DFT results

According to r2SCAN+U + spin-orbit coupling, conduction-band electrons in rhombohedral strontium nickel fluoride SrNiF6 (space group #166) has a thermopower at 600 K for a doping level of 1e+18 cm⁻³ of -876 uV/K, a thermopower at 600 K for a doping level of 1e+19 cm⁻³ of -678 uV/K, a thermopower at 600 K for a doping level of 1e+20 cm⁻³ of -479 uV/K and a thermopower at 600 K for a doping level of 1e+21 cm⁻³ of -279 uV/K.
At the r2SCAN + spin-orbit coupling level, electrons in Y2Si2O7 (space group P21/m) shows a thermopower at 900 K for a doping level of 1e+18 cm⁻³ of -551 uV/K, a thermopower at 900 K for a doping level of 1e+19 cm⁻³ of -354 uV/K, a thermopower at 900 K for a doping level of 1e+20 cm⁻³ of -172 uV/K and a thermopower at 900 K for a doping level of 1e+21 cm⁻³ of -70 uV/K.
According to r²SCAN, monoclinic scandium phosphide ScP5 (space group #11) (for T = 300 K) has a lattice thermal conductivity κL of 10 W m-1 K-1, a lattice thermal conductivity κ_pure of isotopically pure material of 10 W m-1 K-1, a lattice thermal conductivity at a grain size of 100 nm of 6.6 W m-1 K-1, a phonon thermal diffusivity Dph of 5.4 mm²/s, a CV per unit volume of 1.86 MJ/(m³ K) and a heat-capacity-weighted anharmonic linewidth-to-frequency ratio in percent of 0.77.
At the r²SCAN level, tugtupite (Na4BeAlSi4O12Cl) (for T = 300 K) shows a third-order force as a percentage of the second-order force for classical thermal displacements of 15, a four-phonon share of heat-carrying phonon scattering in per cent of 15 and a coherence contribution to lattice thermal conductivity in percent of 14.
According to r2SCAN+rVV10, triclinic TlUH2Br8 (space group #2) (remark: has imaginary modes) has a largest imaginary phonon frequency of -12 cm^-1, a maximum phonon frequency of 2348 cm^-1 and a highest zone-center longitudinal optical phonon frequency of 2348 cm^-1.
At the r2SCAN+rVV10 level, ZrW2O8 (space group C2/m) shows a vibrational free energy at 50 K of 72 meV per atom, a vibrational free energy at 100 K of 70 meV per atom, a vibrational free energy at 200 K of 59 meV per atom, a vibrational free energy at 298 K of 40 meV per atom, a vibrational free energy at 600 K of -50 meV per atom and a vibrational free energy at 1000 K of -225 meV per atom.
According to r²SCAN, rhombohedral zinc selenide ZnSe (space group #160) (for T = 300 K) has a third-order force as a percentage of the second-order force for classical thermal displacements of 22, a four-phonon share of heat-carrying phonon scattering in per cent of 16 and a coherence contribution to lattice thermal conductivity in percent of 2.
At the HSE06 + spin-orbit coupling level, conduction-band electrons in tetragonal Y3Si6N11 (space group #100) shows a maximum power factor per unit relaxation time (PF/τ) at room temperature of 11 ×10¹⁰ W/(m K² s), a maximum power factor per unit relaxation time (PF/τ) at 600 K of 15 ×10¹⁰ W/(m K² s) and a maximum power factor per unit relaxation time (PF/τ) at 900 K of 15 ×10¹⁰ W/(m K² s).
At the r²SCAN level, cubic mercury aluminum sulfide HgAl2S4 (space group #227) (for T = 600 K) shows a lattice thermal conductivity κL of 2.0 W m-1 K-1, a lattice thermal conductivity κ_pure of isotopically pure material of 2.0 W m-1 K-1, a lattice thermal conductivity at a grain size of 100 nm of 1.7 W m-1 K-1, a phonon thermal diffusivity Dph of 0.97 mm²/s, a CV per unit volume of 2.04 MJ/(m³ K) and a heat-capacity-weighted anharmonic linewidth-to-frequency ratio in percent of 5.3.
At the r²SCAN level, tetragonal YBi2O4Br (space group #123) shows a maximum phonon frequency of 581 cm^-1, an arithmetic mean of the phonon frequencies of 256 cm^-1, a Debye temperature from the mean lattice vibrational frequency of 491 K, a maximum phonon gap width Δω_max of 0 cm^-1, a ZPVE of 47.6 meV per atom and a constant-volume specific heat capacity at 298 K of 0.262 J g⁻¹ K⁻¹.
At the r2SCAN+rVV10 and r2SCAN level, CdI2-type MgI2 shows a frequency of the strongest Raman-active phonon of 112 cm^-1, an area percentage of the strongest Raman peak of 95, a scattering efficiency of the strongest Raman line of 530 ×10⁻⁹ per cm per sr, a summed Raman efficiency ΣS_i (all peaks) of 560 ×10⁻⁹ per cm per sr and an average high-frequency dielectric constant ε∞ of 3.97.
According to r2SCAN and r2SCAN+rVV10, tetragonal ordered AgIn0.5Al0.5Te2 (space group #82) has an εs of 10.7.